Computed values

Formula  Space group  System  Functional  Remark  Result
monoclinic HfO2  P21/c, no. 14  interstitial hydrogen atom next to a tantalum dopant on a hafnium site (H_i–Ta_Hf), net spin 1 μB at charge -1 and 2 μB at charge -2, in a metastable form at charge -1  HISS  the pair isn't bound at some charges  mass-weighted displacement ΔQ between charge states -1 and -2 1.72 amu^½ Å; maximum ionic displacement between the -1 and -2 charge states 0.15 Å
Y-doped polar orthorhombic Hf0.5Zr0.5O2 (Pca2₁) with Y on 12.5% of cation sites and charge-compensating vacancies on 3.12% of O sites  -  clamped to the polar phase's (001) plane at -2% biaxial strain, in its own lowest orientation, one quasi-random Hf14Zr14Y4O62 cell  r²SCAN  not checked against measurements  energy difference from the polar Pca2_1 film, E − E_film(Pca2_1) -23.9 meV per formula unit
three-Ga-backed N dangling-bond trap near the Al2SiO5-on-GaN(0001) interface  -  1.1 Å into the GaN from interface 2, the N face, (000-1), of GaN against Al2SiO5, total charge +1, reaction: among the atoms of N-H + H on an anion, a step that breaks N-H and O-H and forms N-H and O-H  HSE06  one path at one site in one model; the reactants have a lower arrangement; not checked against measurements  energy change of the reaction (products minus reactants) 0.00 eV
EI fragmentation Mo(C6H6)(CO) + e⁻ → [C6H6]⁺ + Mo(CO) + 2e⁻ (gas phase)  -  -  CCSD(T)//ωB97X-D3(BJ)  not checked against measurements; some of this molecule's thresholds have a large triples correction  thermochemical threshold at 0 K 12.26 eV
N2O* → N2* + O* on Ru(0001) already carrying 5.9 × 10¹⁴ Cl adatoms/cm²  -  1.02 nm² cell  RPBE//rev-vdW-DF2  not checked against measurements  reaction energy with each species adsorbed separately -2.57 eV
cubic PtAl2  Fm-3m, no. 225  V_Al–I complex  RPBE on rescaled r2SCAN geometries  not checked against measurements; the lowest interstitial has a host atom off its site, which may take a high barrier to reach; in the undisturbed crystal it would dissolve less, bind to vacancies much more strongly and perhaps move faster  log₁₀ c_v for 50% I trapping at 100 °C (c_v in vacancies per host atom) -18.7; log₁₀ c_v for 50% I trapping at 400 °C (c_v in vacancies per host atom) -10.1; log₁₀ c_v for 50% I trapping at 800 °C (c_v in vacancies per host atom) -6.1
amorphous InGaZnO_x (In/Ga/Zn molar ratio 1/3/2)  -  O atom (bonded to 1 In, 1 Ga and 1 Zn; 3.41 Å from the defect) at an O vacancy holding two H (charge +2; as one H on metal and a hydroxyl; the missing O was bonded to 2 Ga and 2 Zn; nearest metals Zn at 1.5 Å, Ga at 1.9 Å, Zn at 2.2 Å, Ga at 2.3 Å and Ga at 3.3 Å)  HSE06 on r2SCAN geometries  such values missed their lab check; a learned potential made the glass  ¹⁷O NMR quadrupolar coupling parameter C_Q 6.89 MHz
diffusion of the interstitial C along the Σ5 (310)[001] symmetric tilt grain boundary in fluorite NiSi2  -  -  RPBE  not checked against measurements  segregation energy relative to the same defect in bulk NiSi2 (negative = favourable) -2.02 eV